First-principles data

An O atom (bonded to 2 In and 1 Ga at 1.82 to 2.14 Å) in low-density a-InGaZnO4 (ρ = 5.24 g/cm³) (quenched structure 4, no defects) was studied in HSE06 on r²SCAN geometries (remark: such values missed their lab check; a learned potential made the glass), where its nuclear quadrupole coupling constant C_Q of ¹⁷O equals 5.21 MHz.